Compound, Case, Functional, Remark, Thermochemical threshold at 0 K [eV]
gas-phase dissociative electron attachment e⁻ + GeMeI2 → GeI2⁻ + CH3, -, B2GP-PLYP-D3(BJ)//ωB97X-D3(BJ), not checked against measurements, -0.43
gas-phase dissociative electron attachment e⁻ + SiH2(OEt)2 → SiH(OEt)2 + H⁻, -, PBE0-D3(BJ)//ωB97X-D3(BJ), not checked against measurements, 3.24
electron-induced heterolysis WO2(OH) → WO2⁺ + OH⁻ in the gas phase, -, CCSD(T)//ωB97X-D3(BJ), not checked against measurements, 12.13
dissociative electron attachment to gas-phase CoOF yielding CoF⁻ + O, -, PBE0-D3(BJ)//ωB97X-D3(BJ), not checked against measurements, 2.90
the gas-phase dissociative electron attachment e⁻ + PtOCl → PtCl⁻ + O, -, r²SCAN-D4//ωB97X-D3(BJ), not checked against measurements; a ground state's spin is unsure, 2.37
gas-phase dissociative electron attachment e⁻ + In(allyl)Me2 → In(allyl)Me⁻ + CH3, -, ωB97M-V//ωB97X-D3(BJ), not checked against measurements; a structure keeps a stray imaginary mode, 1.09
gas-phase dissociative electron attachment e⁻ + Nb(NtBu)(NEt2) → Nb(NtBu) + NEt2⁻, -, r²SCAN-D4//ωB97X-D3(BJ), not checked against measurements; a ground state's spin is unsure, 2.56
gas-phase dissociative ionization e⁻ + IrCp(CO)(SMe2) → IrCp(SMe2)⁺ + CO + 2 e⁻, -, r²SCAN-D4//ωB97X-D3(BJ), not checked against measurements, 9.08
reaction GeCl3(NC4H8)(g) + e⁻ → GeCl3(g) + NC4H8⁻(g), ligand: pyrrolidino, B2GP-PLYP-D3(BJ)//ωB97X-D3(BJ), not checked against measurements, 2.63
gas-phase dissociative electron attachment e⁻ + ZnCl(NEt2) → ZnCl⁻ + NEt2, -, B2GP-PLYP-D3(BJ)//ωB97X-D3(BJ), not checked against measurements, 0.90
the gas-phase dissociative ionization e⁻ + RuH2Cl2 → RuHCl2⁺ + H + 2 e⁻, -, ωB97M-V//ωB97X-D3(BJ), not checked against measurements, 12.14
gas-phase ion-pair formation e⁻ + AlH2(NEtMe) → AlH2⁻ + NEtMe⁺ (rearranged) + e⁻, -, B2GP-PLYP-D3(BJ)//ωB97X-D3(BJ), not checked against measurements, 8.28
the gas-phase dissociative ionization e⁻ + Ni(dmamp)2 → Ni(dmamp) + dmamp⁺ (rearranged) + 2 e⁻, dmamp: 1-dimethylamino-2-methyl-2-propoxo, PBE0-D3(BJ)//ωB97X-D3(BJ), not checked against measurements, 9.11
Cl-atom loss on electron ionization of gaseous AuCl3 (products: AuCl2⁺ + Cl + 2 e⁻), -, ωB97M-V//ωB97X-D3(BJ), not checked against measurements; a ground state's spin is unsure, 12.13
dissociative electron attachment to gas-phase IrOF3 yielding IrOF2⁻ + F, -, CCSD(T)//ωB97X-D3(BJ), not checked against measurements; some of this molecule's thresholds have a large triples correction, 0.02
dissociative electron attachment to gas-phase MoOCl(NH2) yielding MoO(NH2)⁻ + Cl, -, B2GP-PLYP-D3(BJ)//ωB97X-D3(BJ), not checked against measurements; a ground state's spin is unsure; spin-contaminated, 3.64